DFT results

Q: What does r2SCAN+D3(BJ) give for NbWMo2Se8 in #25?
A: The volume is 20.8 Å³ per atom.

Q: What does HSE06+D3(BJ) give for VSe2 in R3m?
A: The volume is 18.7 Å³ per atom.

Q: What does SevenNet-0 (machine-learned potential) give for Mg2Cd5Se2Te5 in R3m?
A: The volume is 33.7 Å³ per atom.

Task: estimate the vdW-DF result for ScMnPb in #194.
Answer: volume 21.6 Å³ per atom